DFT results

## IrFe₃ (Pmmn), (100) facet, 4.0 Å film
PBEsol results
⟨dNN⟩: 2.462 Å
film thickness t from the outermost nuclear positions: 2.319 Å
shortest interatomic contact: 2.436 Å

## LaCoC2 (Amm2)
HSE06 results
computed energy band gap: 0.00 eV

## HfGe₃Si₂N₈ (C2/m), neutral point defect Hf_Si, 28-atom cell
r2SCAN results
mean outward NN displacement Δr around the defect: 0.163 Å
greatest distance moved by any host atom: 0.184 Å

## SnHf₃O₈ (P2), point defect Ta_Hf (site 1 of 3), 1 in 6
PBEsol results
computed maximum bandgap in the neighbourhood of the Fermi energy: 3.121 eV
computed highest occupied to lowest unoccupied eigenvalue gap: 0.000 eV